Calculated properties

| Crystal | Symmetry | Theory | Remark | ΔHf [eV atom⁻¹] |
|---|---|---|---|---|
| RhZn | Pm-3m, no. 221 | HSE06 | doubtful: it includes the strain energy of another functional's geometry | -0.53 |
| Sc4RhInGa2 | R-3m, no. 166 | r²SCAN+rVV10+SOC | doubtful: it includes the strain energy of another functional's geometry | -0.71 |